| formula | space group | functional | result |
|---|---|---|---|
| YCu2S3 | C2/m | r2SCAN | distance between the nearest copper and sulfur atoms 2.26 angstrom; distance between the nearest yttrium and sulfur atoms 2.65 angstrom |
| Cs$_3$WCl$_8$ | No. 36 | r2SCAN+U+rVV10 | distance between the nearest tungsten and chlorine atoms 2.33 angstrom; distance between the nearest cesium and chlorine atoms 3.15 angstrom |
| ScZr$_6$Ti$_2$ | No. 15 | r2SCAN | nearest-neighbour Ti–Ti distance 2.83 angstrom; distance between the nearest zirconium and titanium atoms 2.92 angstrom; nearest-neighbour Zr–Zr distance 2.94 angstrom; distance between the nearest scandium and zirconium atoms 3.06 angstrom |
| CaLaNiRh | Amm2 | r2SCAN | distance between the nearest nickel and rhodium atoms 2.50 angstrom; distance between the nearest lanthanum and nickel atoms 3.00 angstrom; distance between the nearest calcium and nickel atoms 3.02 angstrom |
| RbTl$_2$ScBr$_6$ | No. 148 | r2SCAN+rVV10 | distance between the nearest scandium and bromine atoms 2.65 angstrom; distance between the nearest rubidium and bromine atoms 3.31 angstrom; distance between the nearest thallium and bromine atoms 3.33 angstrom |
| Sc$_3$CoAg | No. 69 | r2SCAN | distance between the nearest scandium and cobalt atoms 2.58 angstrom; nearest-neighbour Ag–Ag distance 2.60 angstrom |
| Ba$_2$Pt$_3$ZnSn$_4$ | No. 115 | r2SCAN | distance between the nearest platinum and tin atoms 2.71 angstrom; distance between the nearest zinc and tin atoms 2.75 angstrom; distance between the nearest barium and platinum atoms 3.56 angstrom |
| Sr$_2$Ir$_7$In$_{12}$ | No. 174 | r2SCAN | distance between the nearest iridium and indium atoms 2.68 angstrom; distance between the nearest strontium and indium atoms 3.38 angstrom; distance between the nearest strontium and iridium atoms 3.41 angstrom |
| YScOsO$_6$ | No. 163 | r2SCAN | distance between the nearest osmium and oxygen atoms 1.92 angstrom; distance between the nearest scandium and oxygen atoms 2.09 angstrom; distance between the nearest yttrium and oxygen atoms 2.29 angstrom |
| Hf$_4$GaAsN$_2$ | No. 187 | r2SCAN | distance between the nearest hafnium and nitrogen atoms 2.26 angstrom; distance between the nearest hafnium and arsenic atoms 2.67 angstrom; distance between the nearest hafnium and gallium atoms 2.88 angstrom |
| SrEuCd2Pb2 | P3m1 | r2SCAN | distance between the nearest cadmium and lead atoms 3.00 angstrom; distance between the nearest europium and cadmium atoms 3.32 angstrom; distance between the nearest strontium and cadmium atoms 3.36 angstrom |
| CuSbAsO$_6$ | No. 15 | r2SCAN+U | distance between the nearest arsenic and oxygen atoms 1.81 angstrom; distance between the nearest antimony and oxygen atoms 1.95 angstrom; distance between the nearest copper and oxygen atoms 1.98 angstrom |
| SrLa$_3$Au$_4$ | No. 123 | r2SCAN | distance between the nearest lanthanum and gold atoms 3.23 angstrom; distance between the nearest strontium and gold atoms 3.32 angstrom |
| AlNb$_4$Te$_4$ | No. 55 | r2SCAN+rVV10 | nearest-neighbour Al–Al distance 2.43 angstrom; distance between the nearest aluminum and niobium atoms 2.67 angstrom; distance between the nearest niobium and tellurium atoms 2.83 angstrom |
| AuSb4 | P21/c | r2SCAN+rVV10 | distance between the nearest gold and antimony atoms 2.78 angstrom; nearest-neighbour Sb–Sb distance 2.88 angstrom |
| K$_6$SbO$_5$Br | No. 216 | r2SCAN+rVV10 | distance between the nearest antimony and oxygen atoms 1.88 angstrom; distance between the nearest potassium and oxygen atoms 2.57 angstrom; distance between the nearest potassium and bromine atoms 3.84 angstrom |
| YScPdPt | Amm2 | r2SCAN | distance between the nearest yttrium and palladium atoms 2.74 angstrom; distance between the nearest scandium and platinum atoms 2.83 angstrom |
| Sc$_4$MgAg$_5$ | No. 123 | r2SCAN | distance between the nearest magnesium and silver atoms 2.91 angstrom; distance between the nearest scandium and silver atoms 2.94 angstrom |
| MgPd$_5$Au$_2$ | No. 139 | r2SCAN | distance between the nearest magnesium and palladium atoms 2.80 angstrom; distance between the nearest palladium and gold atoms 2.80 angstrom; nearest-neighbour Pd–Pd distance 2.80 angstrom |
| TiNiZn | No. 189 | r2SCAN | distance between the nearest nickel and zinc atoms 2.43 angstrom; distance between the nearest titanium and nickel atoms 2.59 angstrom |
| Ba6PtSb2N | P21/c | r2SCAN+rVV10 | distance between the nearest barium and nitrogen atoms 2.74 angstrom; distance between the nearest barium and platinum atoms 3.07 angstrom; distance between the nearest barium and antimony atoms 3.47 angstrom |
| Mg$_3$UN$_4$ | No. 139 | r2SCAN | distance between the nearest uranium and nitrogen atoms 2.04 angstrom; distance between the nearest magnesium and nitrogen atoms 2.19 angstrom |
| K2Ge2Se5 | P21/m | r2SCAN+rVV10 | distance between the nearest germanium and selenium atoms 2.28 angstrom; distance between the nearest potassium and selenium atoms 3.15 angstrom |
| Ba3SiN3 | Cmce | r2SCAN+rVV10 | distance between the nearest silicon and nitrogen atoms 1.75 angstrom; distance between the nearest barium and nitrogen atoms 2.60 angstrom |